First-principles data

Task: estimate the DFT-r2SCAN result for Zr2ZnC [Cmcm].
Answer: density 6.59 g/cm³, ΔE vs. competing phases 11 meV per atom, atomisation energy per atom 5.80 eV per atom and electronic density of states at the Fermi level N(E_F) 0.37 per eV per atom

Q: What does DFT-HSE06 give for Ga3SiCN3 [No. 156]?
A: The calculated energy gap is 3.5 eV.

Task: estimate the DFT-HSE06 result for K2SrBe2F8 [No. 166].
Answer: calculated energy gap 9.7 eV

Task: estimate the r²SCAN+rVV10 result for Sr3Zr2O7 [I4/mmm].
Answer: net magnetic moment μ 0.0 μ_B/atom

Q: What does PET-OMat corrected by r²SCAN+U, by classical dynamics give for Ni2Co(PO4)2 [P21]?
A: The mean linear thermal expansion coefficient from 300 to 1200 K by molecular dynamics with a DFT-corrected potential is 12.4 ppm/°C.

Task: estimate the DFT-r2SCAN result for Y3NiSn2 [No. 62].
Answer: volume 25 Å³/atom

Q: What does G0W0 with the Wannier-Mott model (from r²SCAN) give for AgMg2GaS4 [No. 121] (remark: with the binding by the Wannier-Mott model)?
A: The G0W0-BSE energy of the first direct exciton is 3.69 eV.

Task: estimate the evGW0 from r²SCAN result for ReAlGe [No. 107].
Answer: lowest direct quasiparticle bandgap at the evGW₀ level 0.82 eV

Task: estimate the DFT-r2SCAN result for Cr3MnAl2 [No. 99].
Answer: net magnetic moment μ 0.1 μ_B/atom

Q: What does DFT-r2SCAN give for bilayer lanthanum nickelate-2222 [No. 63]?
A: The net magnetic moment μ is 0.0 μ_B/atom.

Q: What does DFT-r2SCAN give for Zr3Pd4Bi4 [No. 215]?
A: The density is 9.53 g/cm³, the ΔE vs. competing phases is 34 meV per atom and the atomisation energy per atom is 4.44 eV per atom.

Q: What does DFT-r2SCAN give for BiMgO3 [No. 146]?
A: The density is 7.43 g/cm³, the ΔE vs. competing phases is 78 meV per atom and the atomisation energy per atom is 4.26 eV per atom.